Calculated properties

Formula; System; Functional; Remark; Result
the reaction CCN* → C2* + N* on Al-terminated RuAl(100); -; RPBE//rev-vdW-DF2; not checked against measurements; reaction energy with each species adsorbed separately 0.57 eV
dissociation step *Al(CH3)Cl2 → *AlCl2 + *CH3 on the (111) facet of Rh; -; RPBE//rev-vdW-DF2; this method puts whole depositions too far uphill; reaction energy with each species adsorbed separately 0.01 eV
reaction Pt(CH3)3(Cp)* → Pt(CH3)3* + (Cp)* on Si-terminated PtSi(011) (axes b < a < c); -; r2SCAN+rVV10//rev-vdW-DF2; this method puts whole depositions too far uphill; reaction energy with each species adsorbed separately -2.26 eV
W(110) with 3.5 Cl per nm² on its terrace; etch step *WOCl3 + *Cl → WOCl4(g) (the W is an adatom, and takes Cl from the terrace), 1.13 nm² cell; RPBE//r2SCAN+rVV10; "not checked against measurements; its electronic state is in doubt; the initial surface has a lower form"; ΔE_rxn with the product adsorbed in its lowest-energy form found 0.47 eV